{"compound": "InGaZnO4 in the amorphous phase", "system": "O atom (neighbours Ga at 1.84 Å (which has 4 O), Zn at 1.93 Å (4 O), Zn at 2.05 Å (4 O); 2.95 Å from the defect) at an O vacancy (charge 0; the missing O was bonded to 1 Ga and 3 Zn; nearest metals Zn at 1.7 Å, Zn at 1.8 Å, Ga at 1.8 Å, Zn at 2.6 Å and In at 3.4 Å)", "method": "LAK ΔSCF on r²SCAN geometries", "remark": "not checked against measurements; a learned potential made the glass", "ΔBE(O 1s) relative to the O mean in the defect-free film [eV]": -0.22}
{"compound": "non-crystalline In–Ga–Zn oxide with [In]:[Ga]:[Zn] = 2:1:2", "system": "O atom (of those within 4 Å) whose 1s level changes most at interstitial H (charge -1)", "method": "LAK ΔSCF on r²SCAN geometries", "remark": "not checked against measurements; a learned potential made the glass; without the cell's charged background, about 0.2 eV higher per unit of positive charge; some sites aren't minima in HSE06; some sites include a lasting rearrangement of the glass; most sites probably have a lower form", "avg. ΔBE(O 1s) (16 sites, vs. mean O BE of the defect-free film) [eV]": -0.47, "E_b(O 1s, lowest of 16 sites) − E_b(O 1s, defect-free film mean) [eV]": -0.86, "O 1s binding energy minus its mean over O atoms in the defect-free film, highest of 16 sites [eV]": 0.11, "mean O 1s core-level binding-energy shift over the 3 sites bonded to 3 In (relative to the O mean in the defect-free film) [eV]": -0.66, "O 1s BE shift vs. the defect-free film's O mean (average of the 3 sites with 1 In, 1 Ga, and 1 Zn nearest neighbors) [eV]": -0.81, "O 1s core-level binding energy shift relative to the O average in the defect-free film, averaged over the 3 sites bonded to 1 In and 3 Zn [eV]": -0.47}
{"compound": "α-Al2O3", "space_group": "R-3c", "system": "As on Al's site, charge -2, atom: O with 3 Al at 1.82 to 1.91 Å and 1 As at 2.00 Å, 2.0 Å from the defect", "method": "PBEsol ΔSCF on r²SCAN geometries", "remark": "such values missed their lab check", "E_B(O 1s) − E_B(O 1s, perfect crystal) [eV]": -1.28}
{"compound": "SiO2-covered Si(001) strained by 1.5% in biaxial compression", "system": "O atom (bonded to 2 Si at 1.61 to 1.68 Å with an angle of 131°; 3.1 Å from the defect's centre; 1.5 Å into the amorphous SiO2 from the interface) at a Si dangling bond (backed by three Si, a centre of the Pb family) (charge -1; 0.7 Å into the Si from the interface) in a stack", "method": "PBEsol ΔSCF on HSE06 geometries", "remark": "atoms' shifts narrowly missed their lab check; one small model of the interface", "O 1s BE shift vs. the same atom without the defect [eV]": -0.59, "O 1s core-level shift in the initial-state approximation, with respect to the same atom in the absence of the defect [eV]": -0.54, "final-state contribution to the O 1s core-level shift relative to the same atom without the defect [eV]": -0.05}
{"compound": "O-covered Mo(110) (0.50 ML, threefold sites, 2×1)", "system": "O atom (bonded to C, and to 2 Mo of the surface) of intact adsorbed CF3COOH, coverage 0.89 per nm²", "method": "RPBE ΔSCF on r²SCAN+rVV10 geometries", "remark": "not checked against measurements; at best metastable, as a reacted form is lower", "O 1s binding energy shift relative to O bonded to C in gas-phase CF3COOH (work function of the adsorbate-free surface added) [eV]": -1.60}
{"compound": "amorphous Al2O3 between TiN(001) electrodes with 5.2 more O per nm²", "system": "added O atom (bonded to 4 Ti at 1.90 to 1.91 Å; 3.2 Å into the electrode from the electrode's outer plane) at interstitial O (3.2 Å into the electrode from the electrode's outer plane) in a stack", "method": "r²SCAN ΔSCF", "remark": "atoms' shifts narrowly missed their lab check; one small model of the interface; the stack has a lower, rebuilt form; the shift's zero is unsure by a few tenths of an eV; includes this model's interface dipole", "shift in the oxygen 1s core-electron binding energy from its mean between 3 and 5.5 Å from the metal in defect-free amorphous Al2O3 [eV]": -0.31}
{"compound": "OH-terminated m-HfO2(-111) (terminal OH: 2.3 nm⁻², bridging OH: 2.3 nm⁻²)", "system": "O atom (in C6H18HfN3O3; bonded to C, O and Hf) of the adsorbed product of the step O-Hf(NMe2)3* + O3 → O-Hf(NMe2)2(NMeCH2-OOOH)* (earlier: Hf(NMe2)4 binds at O-H and loses NMe2 as HNMe2), coverage 0.76 per nm²", "method": "HSE06 ΔSCF on r²SCAN+rVV10 geometries", "remark": "not checked against measurements; the product may have lower forms; less sure, as electrons probably drifted into a level that the hole pulls down", "ΔE_B(O 1s) relative to O-bound O in O3 gas [eV]": -3.13}
{"compound": "beta-trisilicon tetranitride", "space_group": "P63/m, hexagonal", "system": "oxygen interstitial adjacent to an oxygen-on-nitrogen substitution, charge -3, on the N site with 3 Si at 1.73 to 1.74 Å, atom: O with 2 Si at 1.73 to 1.76 Å, part of the defect", "method": "HSE06 ΔSCF on r²SCAN geometries", "remark": "such values missed their lab check", "O 1s core-level binding energy shift relative to substitutional O on the N site in charge state +1 [eV]": -6.57}
{"compound": "dehydrated a-SiO2 surface carrying free OH groups (1.4 per nm²) alongside strained, exposed Si atoms", "system": "O atom (bonded to C, and to Si of the surface) of intact adsorbed HCOOH, coverage 0.69 per nm²", "method": "PBEsol ΔSCF on r²SCAN+rVV10 geometries", "remark": "not checked against measurements; one small patch, and a learned potential made the glass; the surface is metastable, as it has a lower form; at best metastable, as a reacted form is lower; less sure, as electrons probably drifted into a level that the hole pulls down", "O 1s binding energy shift relative to O bonded to C in gas-phase HCOOH [eV]": 1.95}
{"compound": "amorphous HfO2/amorphous SiO2 heterostructure", "system": "O atom (bonded to 3 Hf at 2.00 to 2.20 Å; 3.5 Å from the defect's centre; 4.3 Å into the amorphous HfO2 from the interface) at interstitial H (charge -1; 3.0 Å into the amorphous HfO2 from the interface) in a stack", "method": "PBEsol ΔSCF on HSE06 geometries", "remark": "atoms' shifts narrowly missed their lab check; one small model of the interface", "O 1s BE shift vs. the same atom without the defect [eV]": -0.13, "O 1s core-level shift in the initial-state approximation, with respect to the same atom in the absence of the defect [eV]": -0.13, "final-state contribution to the O 1s core-level shift relative to the same atom without the defect [eV]": 0.00}
{"compound": "amorphous Ga-Zn oxide (Ga:Zn = 1:5)", "system": "O atom (neighbours Ga at 1.91 Å (which has 4 O), Zn at 1.92 Å (4 O), Zn at 1.97 Å (3 O), Zn at 2.06 Å (3 O); 2.77 Å from the defect) at an O vacancy (charge 0; the missing O was bonded to 4 Zn; nearest metals Zn at 1.6 Å, Zn at 1.7 Å, Zn at 1.7 Å, Zn at 1.9 Å and Zn at 3.7 Å)", "method": "HSE06 ΔSCF on r²SCAN geometries", "remark": "not checked against measurements; a learned potential made the glass", "ΔBE(O 1s) relative to the O mean in the defect-free film [eV]": 0.33}
{"compound": "cubic Y2O3", "space_group": "Ia-3", "system": "interstitial O next to interstitial O, charge -2, atom: O with 1 O at 1.49 Å and 3 Y at 2.21 to 2.40 Å, part of the defect", "method": "PBEsol ΔSCF on r²SCAN geometries", "remark": "such values missed their lab check", "E_B(O 1s) − E_B(O 1s, perfect crystal) [eV]": 2.03}